Task: estimate the r2SCAN result for Ni$_{2}$Cu$_{2}$Ge in P-3m1.
Answer: volumetric mass density 8.246 g/cm3, ⟨d$_{NN}$⟩ 2.366 Å, unit cell dimension a 3.895 Å, c-axis length 4.861 Å and mean distance d$_{avg}$ of the 8 nearest atoms from the Cu site 2.520 Å

Q: What does r2SCAN give for MgZnSi in P-62m?
A: The E$_{form}$ is 0.05 eV per atom.